Calculated properties

| formula | experiment | method | remark | result |
|---|---|---|---|---|
| Fd-3m Si(110) on Pna21 CdP2(100) | - | r2SCAN+rVV10 with HSE06 band edges | - | ΔEv (Si relative to CdP₂) 0.586 eV; ΔEc (Si relative to CdP₂) -0.415 eV |
| monoclinic BiVO₄(111̄) deposited on CaWO₄(101), lattice match 2 | - | r2SCAN+rVV10 with HSE06 band edges | - | ΔEv (BiVO₄ relative to CaWO₄) 1.14 eV; ΔEc (BiVO₄ relative to CaWO₄) -1.30 eV |
| LiCl(100) deposited on Y₃TaO₇(010) | - | r2SCAN+rVV10 with HSE06 band edges | - | ΔEv (LiCl relative to Y₃TaO₇) -0.532 eV; ΔEc (LiCl relative to Y₃TaO₇) 2.30 eV |
| I-42d ZnSnP2(101) on I41/amd ScPO4(100) | - | r2SCAN+rVV10 with HSE06 band edges | - | ΔEv (ZnSnP₂ relative to ScPO₄) 3.63 eV; ΔEc (ZnSnP₂ relative to ScPO₄) -1.37 eV |
| KCl(110) deposited on Ca₃WO₆(010) | - | r2SCAN+rVV10 with HSE06 band edges | - | ΔEv (KCl relative to Ca₃WO₆) -1.75 eV; ΔEc (KCl relative to Ca₃WO₆) 0.220 eV |
| NaF(100) deposited on YOF(0001) | - | r2SCAN+rVV10 with HSE06 band edges | - | ΔEv (NaF relative to YOF) -1.88 eV; ΔEc (NaF relative to YOF) 0.296 eV |
| Xe(100) deposited on CsF(100) | - | r2SCAN+rVV10 with HSE06 band edges | - | ΔEv (Xe relative to CsF) -0.996 eV; ΔEc (Xe relative to CsF) -1.37 eV |
| P3221 SiO2(10-10) on R-3c Fe2O3(01-12) | - | r2SCAN+rVV10 with HSE06 band edges | - | ΔEv (SiO₂ relative to Fe₂O₃) -1.57 eV; ΔEc (SiO₂ relative to Fe₂O₃) 2.85 eV |
| F-43m ZnSe(100) on Pnnm FeP2(101) | - | r2SCAN+rVV10 with HSE06 band edges | - | ΔEv (ZnSe relative to FeP₂) -0.473 eV; ΔEc (ZnSe relative to FeP₂) 0.254 eV |
| Si(100) deposited on SrTiO₃(100) | the interface of Si with SrTiO3: valence band offset = 2.12 eV (in size, (001) face, face is that of the Si substrate), conduction band offset = 0 eV (in size, photoemission) | r2SCAN+rVV10 with HSE06 band edges | - | ΔEv (Si relative to SrTiO₃) 2.42 eV; ΔEc (Si relative to SrTiO₃) 0.204 eV |
| ZnO(101̄0) deposited on GaS(0001) | - | r2SCAN+rVV10 with HSE06 band edges | - | ΔEv (ZnO relative to GaS) -0.702 eV; ΔEc (ZnO relative to GaS) -0.457 eV |
| MgI₂(0001) deposited on Zn₂SnO₄(101) [spinel (111)] | - | r2SCAN+rVV10 with HSE06 band edges | - | ΔEv (MgI₂ relative to Zn₂SnO₄) -1.05 eV; ΔEc (MgI₂ relative to Zn₂SnO₄) 0.276 eV |
| RbCl(100) deposited on MgO(100) | - | r2SCAN+rVV10 with HSE06 band edges | - | ΔEv (RbCl relative to MgO) -0.892 eV; ΔEc (RbCl relative to MgO) -1.29 eV |
| Fm-3m LiCl(100) on P4/nmm SrHCl(001) | - | r2SCAN+rVV10 with HSE06 band edges | - | ΔEv (LiCl relative to SrHCl) -1.02 eV; ΔEc (LiCl relative to SrHCl) 1.84 eV |
| Ge(100) deposited on Ba₂MgWO₆(100) | - | r2SCAN+rVV10 with HSE06 band edges | - | ΔEv (Ge relative to Ba₂MgWO₆) 3.19 eV; ΔEc (Ge relative to Ba₂MgWO₆) -0.427 eV |
| SrF₂(110) deposited on Cu₃NbSe₄(110) | - | r2SCAN+rVV10 with HSE06 band edges | - | ΔEv (SrF₂ relative to Cu₃NbSe₄) -4.29 eV; ΔEc (SrF₂ relative to Cu₃NbSe₄) 2.63 eV |
| KMgF₃(100) deposited on SrF₂(110) | - | r2SCAN+rVV10 with HSE06 band edges | - | ΔEv (KMgF₃ relative to SrF₂) 0.592 eV; ΔEc (KMgF₃ relative to SrF₂) 1.32 eV |
| Sr₂Si(100) deposited on BeSe(110) | - | r2SCAN+rVV10 with HSE06 band edges | - | ΔEv (Sr₂Si relative to BeSe) 2.58 eV; ΔEc (Sr₂Si relative to BeSe) 0.0397 eV |
| cubic ZnS(100) deposited on La₂Si₂O₇(011), lattice match 2 | - | r2SCAN+rVV10 with HSE06 band edges | - | ΔEv (ZnS relative to La₂Si₂O₇) 2.14 eV; ΔEc (ZnS relative to La₂Si₂O₇) -1.40 eV |
| Fm-3m LiI(100) on I-42d CuInTe2(001), fit 4 | - | r2SCAN+rVV10 with HSE06 band edges | - | ΔEv (LiI relative to CuInTe₂) -0.651 eV; ΔEc (LiI relative to CuInTe₂) 3.48 eV |
| CuGaTe₂(110) deposited on CuInTe₂(110) | - | r2SCAN+rVV10 with HSE06 band edges | - | ΔEv (CuGaTe₂ relative to CuInTe₂) 0.0549 eV; ΔEc (CuGaTe₂ relative to CuInTe₂) 0.423 eV |
| KF(100) deposited on RbHoSe₂(101̄4) | - | r2SCAN+rVV10 with HSE06 band edges | 4f levels left out | ΔEv (KF relative to RbHoSe₂) -4.58 eV; ΔEc (KF relative to RbHoSe₂) 1.25 eV |
| AlInAs₂(112) [zincblende (110)] deposited on Ca₃WO₆(101̄) | - | r2SCAN+rVV10 with HSE06 band edges | - | ΔEv (AlInAs₂ relative to Ca₃WO₆) 3.17 eV; ΔEc (AlInAs₂ relative to Ca₃WO₆) -0.0554 eV |
| LiF(100) deposited on KI(110) | - | r2SCAN+rVV10 with HSE06 band edges | - | ΔEv (LiF relative to KI) -3.43 eV; ΔEc (LiF relative to KI) 3.71 eV |